At the r2SCAN with HSE06's shift level, non-crystalline Si$_{0.75}$La$_{0.25}$O$_{1.25}$N$_{0.417}$ (remark: a learned potential made the glass) shows a refractive index at 633 nm of 1.805. According to r2SCAN with HSE06's shift, non-crystalline Si$_{32}$C$_{53}$N$_{15}$ (density 2.921 g/cm³) (remark: a learned potential made the glass; this method failed a lab check: refractive index) has a refractive index at 633 nm of 2.796. At the r2SCAN with HSE06's shift level, amorphous H40C30Si20O10 at 2.384 g/cm³ (remark: a learned potential made the glass; this method failed a lab check: refractive index) shows a refractive index at 633 nm of 2.078. According to r2SCAN with HSE06's shift, amorphous C65B25H10 at 2.823 g/cm³ (remark: a learned potential made the glass; this method failed a lab check: refractive index) has a refractive index at 633 nm of 3.241.